| formula | space group | case | method | remark | result |
|---|---|---|---|---|---|
| Ga₃AlAs₂Sb₂ | Pmm2 | - | DFT-HSE06 | - | calculated bandgap energy 0.8 eV |
| K₂CdGeS₄ | I4̄ | - | rMS-RPBEl | - | calculated bandgap energy 2.7 eV |
| A15 Nb3Os | Pm-3n | - | PET-OMAD-S (machine-learned potential) | - | polycrystalline longitudinal sound velocity 5.342 km/s; polycrystalline shear wave velocity 2.814 km/s; Debye temperature (elastic) 366.1 K |
| Cd7STe6 | R-3m | - | DFT-PBEsol | - | ΔHf -0.3 eV atom⁻¹ |
| Ag₂BiAsO₆ | C2 | uniaxially strained by +1.2% along [100] | DFT-PBEsol | without LO-TO splitting | highest phonon wavenumber at q = 0 (without LO–TO splitting) 607 cm⁻¹ |
| Ti₂NbV₂Fe | C2/m | under biaxial strain of -4.5% in the (100) plane | DFT-r2SCAN | - | unit-cell parameter a 8.539 Å; cell parameter along the b axis 4.895 Å; lattice constant c 4.696 Å; calculated density 6.683 g/cm³; mean nearest-neighbour distance 2.508 Å; minimum first-shell distance around Ti 2.728 Å |
| BaSi₂ | P6₃mc | - | r2SCAN+D3(BJ) | - | average DOS within approximately ±0.2 eV of the Fermi level 0.157 states/eV per atom |
| RuPSe | P2₁/c | under biaxial strain of +0.75% in the (001) plane | BLYP | - | E_strain 1.955 meV atom⁻¹; half-trace of the in-plane stress tensor (compression negative) 2.249 GPa |